Simulation summary

Crystal, Symmetry, Case, Theory, Remark, Theoretical bandgap energy [eV]
BaPbHf2O6, Pmm2, -, DFT (PBEsol), -, 3.52
TiZr₃S₄Se₄, "P3m1, trigonal", "+1% uniaxial strain along [1-100], other dimensions held", TASK, -, 0.85
As₂STe₂, "P2/m, monoclinic", -, BEEF-vdW, -, 0.39
Mg3Zn3S2Se4, P3m1, -, HSE06 hybrid DFT, -, 2.85
tetragonal CHN, "I4mm, tetragonal", -, r2SCAN+D3(BJ), -, 7.08
Sr₂InBi₅, "I4/mmm, tetragonal", started as I4/mmm, r2SCAN meta-GGA, -, 0.00
CaIr₂Ga₂, "P4/mbm, tetragonal", -, vdW-DF2, -, 0.00
VPtGa, "P6₃/mmc, hexagonal", -, HSE06 hybrid DFT, not the ground state; doubtful, 0.00